Computed values

Compound  Space group  Case  Method  Remark  Energy relative to the P2/m order with 46% unlike pairs [meV/atom]
orthorhombic Tl2YBiS4  No. 65  P2/m ordered phase, 62% dissimilar pairs  r2SCAN meta-GGA  doubtful: it includes the strain energy of another functional's geometry  316.7
orthorhombic K2SnHfSe4  No. 65  P2/m ordered phase, 62% dissimilar pairs  RPA@r2SCAN  -  276.7